- Cu5Sc5O13 [P1], (100) facet, terminated by Cu over O, from the bulk band edges: HSE06 ionization potential 5.68 eV
- AgCrF7 [Pnma], (010) facet, terminated by 2 F over AgCrF3, from the bulk band edges: r2SCAN ionization potential 8.29 eV
- stannite Cu2CdSiTe4 [I-42m], (001) surface, ending in half a plane of Cu over 2 Te, from the bulk band edges: HSE06 ionization potential 4.93 eV
- HfSi2O6 [C2/c], (11-1) facet, terminated by O over Si, from the bulk band edges: HSE06 ionization potential 9.55 eV
- TlLuSe2 [R-3m], (01-12) facet, terminated by Se over TlLu, from the bulk band edges: HSE06 ionization potential 5.26 eV
- RbMg(CO3)F [P-62m], (0001) facet, terminated by MgCO3 over RbF, from the bulk band edges: r2SCAN ionization potential 6.27 eV
- holmium ferrite [Pnma], (001) facet, terminated by 2 O over O, from the bulk band edges: r²SCAN+U (remark: 4f levels left out) ionization potential 5.98 eV
- TbNbO4 [C2/c], (110) surface, ending in TbO over O, from the bulk band edges: HSE06 (remark: 4f levels left out) ionization potential 6.31 eV
- BiCd2O2(AsO4) [Cmc2_1], (130) facet, terminated by CdO over O, from the bulk band edges: r2SCAN ionization potential 6.30 eV
- La3MoO6 [R-3], (21-34) facet, terminated by LaO over LaO and O, from the bulk band edges: HSE06 ionization potential 3.04 eV
- SbOCl [P21/c], (100) surface, ending in Cl over Sb and Cl, from the bulk band edges: r2SCAN ionization potential 7.12 eV
- SrAg2MnV2O8 [C2/c], (001) facet, terminated by a half layer of SrO2 over V, from the bulk band edges: r²SCAN+U ionization potential 4.67 eV
- W3MoSe8 [P-6m2], (0001) facet, terminated by Se over Mo, from the bulk band edges: HSE06 ionization potential 5.24 eV
- BaLu2O4 [Pnma], (001) facet, terminated by O over BaO, from the bulk band edges: HSE06 ionization potential 5.64 eV
- Ag3NbSe2S2 [Cmm2], (010) surface, ending in half a plane of Ag over S, from the bulk band edges: HSE06 ionization potential 5.20 eV
- Ba4GeSiS8 [Pmc21], (100) surface, ending in S over Ba2SiS2, from the bulk band edges: r²SCAN+rVV10 ionization potential 5.93 eV
- Cu2Al2Te3S [C2], (11-1) surface, ending in CuAlTeS over Cu, from the bulk band edges: r²SCAN+rVV10 ionization potential 5.14 eV
- Rb2PdC2 [P-3m1], (21-30) facet, terminated by Rb over PdC2, from the bulk band edges: r2SCAN ionization potential 2.98 eV
- CsLa2CuSe4 [Cmcm], (100) facet, terminated by CsLa2CuSe4 over CsLa2CuSe4, from the bulk band edges: HSE06 ionization potential 4.73 eV
- CsCeF5 [P2_1/c], (10-1) facet, terminated by 3 F over 2 F, F, CsCeF3, Cs2Ce2F2, CsCeF3, F, 2 F and 2 F, from the bulk band edges: HSE06 ionization potential 9.73 eV
- dimagnesium silicate [P-3m1], (10-10) facet, terminated by a half layer of Mg over 2 O, from the bulk band edges: r2SCAN ionization potential 5.16 eV
- Ca2Hf7O16 [R-3], (01-12) facet, terminated by O over O, O, Hf and Ca, from the bulk band edges: HSE06 ionization potential 7.91 eV
- CuTi(PO4)2 [P2_1/m], (10-1) facet, terminated by 2 O over O, from the bulk band edges: r2SCAN ionization potential 7.68 eV
- Zr3Pd4Bi2Sb2 [I-42m], (101) facet, terminated by a half layer of Bi over Pd, from the bulk band edges: HSE06 ionization potential 4.39 eV
- YCu7O12 [Im-3], (110) facet, terminated by 2 O over O, from the bulk band edges: r2SCAN ionization potential 6.83 eV
- Cu2InGaTe4 [I-42m], (101) facet, terminated by Te over Cu, from the bulk band edges: HSE06 ionization potential 5.56 eV
- ScSe2 [P-1], (010) facet, terminated by Se over Se and Sc, from the bulk band edges: HSE06 ionization potential 6.31 eV
- X2-yttrium oxyorthosilicate [C2/c], (110) facet, terminated by SiO2 over O, from the bulk band edges: r2SCAN ionization potential 7.03 eV
- Cu4SiP8 [I41/a], (100) surface, ending in P over Cu, from the bulk band edges: r2SCAN ionization potential 5.10 eV
- SnGe2Si [I-42d], (101) surface, ending in Sn over Ge, from the bulk band edges: HSE06 ionization potential 4.43 eV
- MgIn2F4 [C2/c], (010) facet, terminated by 2 In over 2 F and MgF2, from the bulk band edges: r2SCAN ionization potential 4.43 eV
- Ba3Nb6Si4O26 [P-62m], (10-10) facet, terminated by 2 O over Ba, from the bulk band edges: r2SCAN ionization potential 7.67 eV